Computed values

LDA gives Na2SrPbCl6 in R3 a calculated widest gap near the Fermi level of 4.107 eV and a calculated gap between filled and empty levels of 4.107 eV.

r2SCAN gives HgZn₅S₃Se₃ in Pmm2 a calculated widest gap near the Fermi level of 1.293 eV and a calculated gap between filled and empty levels of 1.293 eV.

HSE06 gives Pb6S5Se in Pmmm a calculated widest gap near the Fermi level of 0.848 eV and a calculated gap between filled and empty levels of 0.848 eV.

Measurements on ZrS3 (P21/m) find an optical gap of 2.2 eV (ZrSe3 type, optical absorption). HSE06+D3(BJ) predicts that zirconium trisulphide in P2₁/m has a calculated widest gap near the Fermi level of 1.881 eV and a calculated gap between filled and empty levels of 1.881 eV.

HSE06 predicts that cadmium substituting for gallium (site 1 of 2) in BaGa₄O₇ (barium gallium oxide) in Pmn2₁ (1 in every 16 substituted) has a calculated widest gap near the Fermi level of 2.321 eV, a calculated gap between filled and empty levels of 1.939 eV, a net spin moment of the cell of 1 μB and a largest spin moment on one atom of 0.763 μB.

HSE06 gives RaI₄ (radium iodide) in P1̄ a calculated widest gap near the Fermi level of 2.446 eV and a calculated gap between filled and empty levels of 2.446 eV.

r2SCANh gives a neutral Fr vacancy in Fr2AsOF5 in I4mm (36-atom cell) a calculated widest gap near the Fermi level of 4.444 eV, a calculated gap between filled and empty levels of 0.166 eV, a net spin moment of the cell of 1 μB and a largest spin moment on one atom of 0.324 μB.

PBEsol0 predicts that neutral selenium on the tellurium site (site 2 of 3) in Zn₆S₂SeTe₃ in Cm (supercell of 36 atoms) has a calculated widest gap near the Fermi level of 2.277 eV and a calculated gap between filled and empty levels of 2.277 eV.